First-principles data

compound  symmetry  case  functional  remark  result
trigonal strontium ruthenium oxide SrRu₂O₆  No. 162  carbon substituting for oxygen, 5.56% C-doped  r²SCAN  doubtful  net spin magnetization integrated over the cell 8 μ_B; maximum spin magnetic moment on a single atom 1.666 μ_B
gamma-GaSe  No. 160  ruthenium substituting for selenium (site 2 of 2), 1 in every 14 substituted  r²SCAN+rVV10  -  net spin magnetization integrated over the cell 2 μ_B; maximum spin magnetic moment on a single atom 1.685 μ_B
Fr2MnCl4  I4/mmm  neutral Mn vacancy, 28-atom cell  OFR2  -  net spin magnetization integrated over the cell 3.001 μ_B; maximum spin magnetic moment on a single atom 4.420 μ_B
vacancy-ordered double perovskite Cs₂TeBr₆  -  neutral vacant cesium site, supercell of 36 atoms  GGA-PBEsol  -  net spin magnetization integrated over the cell 0.968 μ_B
orthorhombic strontium tin oxide SrSnO₃  No. 63  bismuth substituting for tin, 1 in every 6 substituted  SOGGA  doubtful: the moment doesn't fit the electron count, so bands are partly filled on this k-mesh  net spin magnetization integrated over the cell 0.777 μ_B; maximum spin magnetic moment on a single atom 0.137 μ_B
In3Ga2AlN6  P2  neutral N vacancy (next to 2 Ga and 2 In), 24-atom cell  optPBE-vdW  doubtful  net spin magnetization integrated over the cell 0.333 μ_B; maximum spin magnetic moment on a single atom 0.030 μ_B
rhombohedral potassium indium bismuth chloride K₂InBiCl₆  No. 146  neutral vacant potassium site (site 2 of 2), supercell of 30 atoms  r²SCAN  doubtful: the moment doesn't fit the electron count, so bands are partly filled on this k-mesh  net spin magnetization integrated over the cell 0.778 μ_B; maximum spin magnetic moment on a single atom 0.267 μ_B
tetragonal Fe-Pd-Au compound FePd₅Au₂  No. 139  manganese substituting for iron, 1 in every 4 substituted  HSE  doubtful: the cells may be in different spin or electronic states, so their differences needn't come from the stated change  net spin magnetization integrated over the cell 0.054 μ_B
orthorhombic RbC₂N₂I₃  No. 59  tellurium substituting for iodine (1-fold site), 1 in every 12 substituted  vdW-DF2  -  net spin magnetization integrated over the cell 1.012 μ_B; maximum spin magnetic moment on a single atom 0.322 μ_B
BiGaO3  Pcca  Hf substituting for Bi, 1 in 8  GGA-PBEsol  -  net spin magnetization integrated over the cell 1 μ_B; maximum spin magnetic moment on a single atom 0.104 μ_B
cubic SrTiO3  Pm-3m  Au substituting for Ti, 12.5% Au  LAK  doubtful  net spin magnetization integrated over the cell 0.407 μ_B; maximum spin magnetic moment on a single atom 0.201 μ_B
trigonal In₈Te₃Se₄S  No. 156  neutral vacant indium site (site 3 of 8), supercell of 48 atoms  HSE06+D3(BJ)  doubtful  net spin magnetization integrated over the cell 1 μ_B